{"formula": "amorphous In-Zn mixed oxide with a molar In-to-Zn ratio of 5:1", "case": "Zn atom (bonded to 4 O; 3.66 Å from the defect) at an O vacancy holding two H (charge 0; as two H on metals; the missing O was bonded to 4 In and 1 Zn; nearest metals Zn at 1.7 Å, In at 2.4 Å, In at 2.6 Å, In at 2.7 Å and In at 2.7 Å)", "xc": "LAK on r2SCAN geometries", "remark": "such values missed their lab check; a learned potential made the glass", "quadrupole coupling C_Q of ⁶⁷Zn [MHz]": 19.6}
{"formula": "monoclinic HfO2", "sg": "No. 14", "case": "palladium interstitial", "xc": "HSE06 hybrid DFT", "remark": "a lower state may be missing; a charge may not be stable; this method missed its lab check on levels", "emission width at 300 K (hole capture at charge +1) [eV]": 0.76}
{"formula": "bare Mo(110)", "case": "reaction MoO2Cl2 → MoOCl2* + O* at a full inhibitor layer of butylamine (bound by BuNH2 → C4H10N* + ½ H2; 5.9 per nm²), less one molecule per cell,, 1.54 nm² cell, gas at 10 Pa", "xc": "transition-state theory on optB88-vdW//r2SCAN+rVV10", "remark": "not checked against measurements; from a constrained structure, not a true saddle; the top may be a constrained point on the way into the layer; with estimated vibrations", "log10 of the reaction probability per collision (400 °C)": -0.2}
{"formula": "the gas-phase ligand exchange InF3 + SiH3N(CH3)2 → In(N(CH3)2)F2 + SiH3F", "xc": "PW6B95-D3(BJ)//ωB97X-D3(BJ)", "remark": "not checked against measurements", "reaction enthalpy at 298 K [kJ/mol]": -50.5}
{"formula": "wurtzite Al0.67Sc0.33N carrying Hf on the cation sublattice at 2.08% site occupancy and C on the anion sublattice at 2.08% site occupancy", "case": "zero pressure, one Al31Sc16HfCN47 SQS", "xc": "r2SCAN+rVV10", "static permittivity perpendicular to c (at fixed strain)": 9.64, "static permittivity along c (at fixed strain)": 13.85}
{"formula": "YPd2Si2", "sg": "I4/mmm", "xc": "LAK", "remark": "not checked against measurements", "product ρλ of resistivity and mean free path (constant mean free path, along a) [×10⁻¹⁶ Ω m²]": 14.9, "product ρλ of resistivity and mean free path (constant mean free path, along c) [×10⁻¹⁶ Ω m²]": 7.58, "product ρλ of resistivity and mean free path (constant mean free path, averaged over directions) [×10⁻¹⁶ Ω m²]": 11.3}
{"formula": "amorphous mixed oxide of indium, gallium and zinc in the atomic proportions 5:1:3", "case": "O atom (bonded to 2 In and 2 Zn; to 1 In and 2 Zn without the defect; 2.61 Å from the defect) at an O vacancy holding one H (charge +1; as H on metal; the missing O was bonded to 3 In and 1 Zn; nearest metals Zn at 1.6 Å, In at 2.1 Å, In at 2.6 Å, Zn at 3.0 Å and In at 3.0 Å)", "xc": "HSE06 on r2SCAN geometries", "remark": "such values missed their lab check; a learned potential made the glass", "quadrupole coupling C_Q of ¹⁷O [MHz]": -2.30}
{"formula": "gas-phase TS for protolytic formation of GeH3NHNH2 from GeH4 and N2H4 with release of H2", "case": "singlet reaction channel", "xc": "ωB97X-D3(BJ)", "Ge-H distance (breaking bond) [Å]": 2.07, "Ge-H Mayer bond order (breaking bond)": 0.44, "H-N distance (breaking bond) [Å]": 1.18, "H-N Mayer bond order (breaking bond)": 0.53, "Ge-N distance (forming bond) [Å]": 1.99, "Ge-N Mayer bond order (forming bond)": 0.69}
{"formula": "Sb", "sg": "Pm-3m", "case": "r2SCAN structure", "xc": "r2SCAN + spin-orbit coupling", "remark": "without dispersion, so weakly bound layers or chains may lie too far apart; the lattice has imaginary phonons at 295 K in one or more functionals", "mean Fermi velocity [×10⁵ m/s]": 16.5}
{"formula": "β-phase Si3N4(0001) covered by 6.0 OH and 6.0 NH per nm²", "case": "reaction N-H* + butanal → N-(butanal·H)*, cell footprint 1.50 nm², gas pressure set to 10 Pa", "xc": "transition-state theory on optB88-vdW//r2SCAN+rVV10", "remark": "r2SCAN+rVV10 missed its lab check on sticking probabilities; a lower path may exist; the slab has a lower form; with estimated vibrations", "log10 of the rate constant of the reaction from the adsorbed state in s⁻¹ (250 °C)": -11.7}
{"formula": "amorphous In-Ga mixed oxide with a molar In-to-Ga ratio of 1:1", "case": "In atom (bonded to 5 O; 3.36 Å from the defect) at interstitial H (charge -1; as a hydroxyl; nearest metals Ga at 2.5 Å, Ga at 2.5 Å, Ga at 2.5 Å, In at 2.5 Å and Ga at 3.1 Å)", "xc": "LAK on r2SCAN geometries", "remark": "such values missed their lab check, which had only other elements; a learned potential made the glass; metals trap two of the electrons, and in HSE06 such forms are almost never as stable as charge +1; includes a lasting rearrangement of the glass", "quadrupole coupling C_Q of ¹¹⁵In [MHz]": 154}
{"formula": "interstitial H near the interface of a-SiO2 on a-InGaZnO4 (interface model 2)", "case": "amorphous SiO2 layer, 2.0 Å away from interface 2, bonded to 1 oxygen when the charge is +1, and to 1 gallium and 1 indium when it is -1", "xc": "HSE06 hybrid DFT", "remark": "one site in one model; one charge is only metastable; its depth differs with its charge; this method missed its lab check", "transition level above valence band of amorphous InGaZnO4 (+1/-1) [eV]": 3.44, "transition level below conduction band of amorphous InGaZnO4 (+1/-1) [eV]": -0.82, "transition level above valence band of amorphous SiO2 (+1/-1) [eV]": 4.28, "transition level below conduction band of amorphous SiO2 (+1/-1) [eV]": 3.19}